crystal	case	functional	length of the F-Ga bond anchoring it to the surface prior to recoil [angstrom]	Bader charge on the kicked F atom before the kick [e]	average QTAIM charge of the Ga atoms directly bonded to it before the impulse [e]
GaN(10-10), with one F on each top Ga and one H on each top N	recoil ejection of F from the surface, kick along the outward normal to the F atom, which has 1 F-Ga bond to the surface and is outermost, 0.99 nm² cell at 0 K	r²SCAN	1.78	-0.74	1.74